Calculated properties

Crystal & Symmetry & Method & Electronic DOS g(E$_F$) [states/eV per atom] \\
\hline
Cd4S2TeSe & P4mm & DFT-LDA & 0.125 \\